Crystal & Space group & Case & Functional & Remark & me* [m_0] & measured \\
\hline
YSc2In2N5 & Imm2 & - & optB88-vdW & - & 0.29 & - \\
K2Zn6O7 & P42/mnm & -1.5% biaxial strain in the (100) plane & DFT (PBEsol) & - & 0.22 & - \\
HfSiO4 & P-421m & - & DFT (PBE) & - & 1.61 & - \\
Si2GeO6 & #21 & at 5 gigapascals & DFT (r2SCAN) & - & 0.54 & - \\
KZnLaH6 & #156 & - & DFT (PBEsol) & - & 0.52 & - \\
MgLa2TiO6 & #14 & -1.6% [100] uniaxial strain & DFT (PBEsol) & - & 2.01 & - \\
boron phosphide (BP) & #187 & (0001) biaxial strain, ε = -1% & GFN1-xTB (tight binding) & doubtful & 0.72 & unstrained BP (zincblende, F-43m): electron mass = 0.67 m_e (300 K) \\
K2S2O4ClF & #6 & - & DFT (r2SCAN) & doubtful & 0.48 & - \\
HfSi2O6 & #21 & strained +1.8% in shear between [100] and [010] & DFT-LDA & - & 0.56 & - \\
BaAg2GeS4 & #121 & - & LAK & - & 0.25 & - \\
silver chromate (Ag2CrO4) & #63 & - & DFT (r2SCAN) & doubtful & 1.70 & - \\
barium oxide (BaO) & #129 & - & vdW-DF-cx & - & 0.67 & BaO (phase not stated): electron mass = 0.86 m_e (500 to 700 K, polaron, Hall mobility) \\
Sr2TiPbO6 & I4/m & - & DFT (PBEsol) & - & 0.38 & - \\
Pb3S2Se & Cmcm & - & DFT (PBEsol) & - & 0.15 & - \\
Ge5SiN8 & F-43m & - & DFT (PBEsol) & - & 0.37 & - \\
Mg2C & Fm-3m & -2.4% uniaxial strain along [001] & DFT (PBEsol) & - & 0.26 & - \\
BaFe2TiO6 & #146 & - & DFT (PBE) & doubtful & 4.52 & - \\
WTeMo2O12 & #8 & -1.5% biaxial strain in (001), no Poisson relaxation & DFT (PBEsol) & - & 0.81 & - \\
SrTaSbO6 & #216 & - & DFT (PBEsol) & - & 0.37 & - \\
GeSi3O8 & #65 & (001) biaxial strain, ε = +3% & GLLB-SC & - & 0.45 & - \\
Ga4AlAs5 & #44 & - & revPBE+D3(BJ) & - & 0.05 & - \\
Sr2CaGa3Si3H3 & #146 & - & DFT (PBE) & - & 0.26 & - \\
hexagonal barium chloride & - & -1.5% [11-20] uniaxial strain & LAK & - & 0.58 & - \\
ScAgTi2O6 & I-42m & - & optB88-vdW & doubtful & 1.47 & - \\
SnSiO4 & #65 & - & DFT-LDA & - & 0.28 & - \\
ThZr2O6 & #12 & - & DFT (PBEsol) & - & 1.49 & - \\
Al5P2As3 & R3m & +1% biaxial strain in the (0001) plane, other dimensions held & DFT (PBE) & - & 0.33 & - \\
Na3AsSe3 & #198 & - & mBJ & - & 2.25 & - \\
Ga4Te3Se & #156 & +2.25% biaxial strain in (0001), no Poisson relaxation & PBE+D3(BJ) & doubtful: the gap is so narrow that the bands may be inverted & 0.14 & - \\
Zn2SSe & #115 & - & revPBE & - & 0.13 & - \\
CsSb2Se4 & #2 & (001) biaxial strain, ε = +2% & PBE+D3(BJ) & - & 0.67 & - \\
GaAlP2 & #156 & (11-20) biaxial strain, ε = +1.2% & DFT-LDA & doubtful & 0.28 & - \\